Simulation summary

CrHfC2 (I41/amd, #141) | PBEsol+DMFT | maximum PM-phase persistent d-shell moment: 1.138 μ_B | largest unscreened (instantaneous) d-shell local moment: 2.206 μ_B | mass enhancement factor: 2.287
iron(II) chloride, nanosheet, two layers, parallel, Cl over Fe | rev-vdW-DF2 | work function φ: 5.69 eV